First-principles data

ordered PdNiSi0.5Ge1.5 (space group Pm, monoclinic)
functional: PBEsol
volume: 14.2 A^3/atom

Zn3HgTe4 (space group P-43m), P-43m order
functional: Stillinger-Weber (force field)
volume: 29.6 A^3/atom

ordered Hf0.25Zr0.5Ti0.25O2 (space group Pm, monoclinic), (010) biaxial strain, ε = -0.5%
functional: MACE-MPA-0 (machine-learned potential)
strain energy: 0.505 meV/atom
mean in-plane stress σ∥ (positive = tensile): -1.393 GPa

NbZrN2 (space group P-6m2, hexagonal)
functional: LAK
density of states within about 0.2 eV of the Fermi energy: 0.402 states/eV per atom

ordered W0.5Mo0.5O3 (space group P21, monoclinic), under uniaxial strain of +1% in the [100] direction
functional: PBE
remark: doubtful
conduction-band effective mass: 0.45 m_e

ordered TiTa0.5Nb0.5Ru2 (space group P4/mmm, tetragonal), under uniaxial strain of -1% in the [110] direction
functional: r2SCAN
lattice parameter along the a axis: 4.389 Å
c-axis lattice parameter: 6.267 Å
mass per unit volume: 10.65 g/cc
mean NN distance: 2.692 Å
d_min(Ti–first shell): 2.689 Å
distance from titanium to the furthest atom in its first coordination sphere: 2.704 Å

ordered In0.75Ga0.25Se, atomically thin sheet, +4% equibiaxial in-plane strain
functional: HSE06@PBE
calculated E_gap: 1.60 eV

Au2ZnSiS4 (space group I-42m, tetragonal), under 6 GPa pressure
functional: r2SCAN
harmonic mean of the directional hole effective masses: 0.366 m_e